First-principles data

ordered In0.6Ga0.2Al0.2N (space group No. 160) was studied in PET-OMAD-S (machine-learned potential), where its incompressibility equals 149 GPa.
Within r²SCAN, tungsten dinitride (WN2) (space group No. 187) (-2.4% biaxial strain in the (10-10) plane) is found to have a minimum optical phonon frequency ω_min at the Γ point (imaginary modes negative) of 586.9 cm^-1, a direction-averaged optical dielectric constant of 12.90 and an orientationally averaged refractive index in the long-wavelength limit of 3.591.